{"compound": "O vacancy with 2 H atoms added near the interface between orthorhombic Hf0.5Zr0.5O2(100) and amorphous Al2O3", "system": "depth in a-Al2O3 = 0.7 Å, relative to interface 1", "method": "hybrid DFT (HSE06)", "remark": "one site in one model; the passivant doesn't stay bonded at the defect; this method missed its lab check", "isotropic Hf-177 hyperfine coupling of the atom with the most spin (charge state +3) [MHz]": 149.4}
{"compound": "wurtzite AlN", "space_group": "P63mc, #186", "system": "carbon–lithium complex (C_N–Li_Al), charge 0, spin 1/2, about Cs symmetry, nucleus: N with 1 C at 1.55 Å and 3 Al at 1.87 to 2.04 Å, 1.55 Å from the atom with the most spin", "method": "PBEsol on HSE06 geometries", "remark": "this charge is never the stable one", "isotropic ¹⁴N hyperfine coupling a [MHz]": -0.28, "axial ¹⁴N hyperfine coupling b (A∥ = a + 2b) [MHz]": 5.15, "quadrupole coupling eQVzz/h of ¹⁴N [MHz]": 3.46, "net spin on the atom (in its Voronoi cell) [electrons]": 0.098}
{"compound": "SiI3OCH(CH2N(CH3)2)(CH3)* → dmap* + SiI3* step on NiSi(010) (Ni/Si termination, axes b < a < c)", "system": "dmap: 1-dimethylamino-2-propoxide", "method": "optB88-vdW//rev-vdW-DF2", "remark": "the same calculation in rev-vdW-DF2 missed its lab check; the path may rise further; it probably has a faster way to split; only an estimate, as no saddle converged", "energy of the transition state relative to the gas-phase reactant [eV]": -1.68}
{"compound": "alpha-phase Al2O3 with a clean exposed (1-102) plane", "system": "ordered monolayer of the carboxylic acid C11H5F17O2 (R-COOH → RCOO* + H*, R = 1H,1H,2H,2H-perfluorodecyl, H* on a surface anion)", "method": "BEEF-vdW on rev-vdW-DF2 geometries", "remark": "this kind of calculation missed its lab check", "packing density with the lowest energy per molecule (out of 2.05, 2.74 and 3.08) [molecules/nm²]": 3.08}
{"compound": "aqueous Si(OH)2F-OSiH3 + H3PO4 reaction (Si–O cleavage, SiO2 cluster model)", "system": "extra explicit waters: 2, etchant: 1 M, mechanism: associative", "method": "ωB97M-V/C-PCM//B3LYP-D4", "remark": "this method missed its lab check; in ωB97M-V/SMD it lies below a neighboring minimum, so is no barrier from that side", "Gibbs energy of the third transition state relative to the separated reactants (Si-O breaks, 25 °C) [kJ/mol]": 49.0}
{"compound": "zinc-blende CdTe", "space_group": "F-43m", "system": "Ta on Cd's site, net spin 0 μB at charge +3 and 1 μB at charge +2", "method": "HISS + one-dimensional multiphonon theory with HSE06 coupling", "remark": "other routes probably dominate; such values missed their lab check badly, and real capture can be far faster", "direct multiphonon capture cross-section at 300 K (hole capture at charge +2) [cm²]": 2e-23}
{"compound": "Mo", "space_group": "Im-3m, #229", "system": "Ti_Mo–S_Mo defect pair, supercell, N_sites = 108", "method": "RPBE on rescaled r2SCAN geometries", "remark": "the same calculation in r2SCAN missed its lab check on indium's pairs in Cu and Ag", "binding energy (of the most stable configuration found, positive if they attract) [eV]": 0.079}
{"compound": "bixbyite Y2O3", "system": "copper replacing yttrium (Cu_Y), charge +2, spin 1, on the Y site with 6 O at a mean 2.28 Å, about C1 symmetry, nucleus: O with 3 Y at 2.30 to 2.36 Å, with the most spin, mean of 2 alike", "method": "r2SCAN on HSE06 geometries", "remark": "a lower, rearranged state exists; in a test radical the isotropic part was over 25% off the all-electron value", "isotropic ¹⁷O hyperfine coupling a [MHz]": -44.4, "axial ¹⁷O hyperfine coupling b (A∥ = a + 2b) [MHz]": -57.0}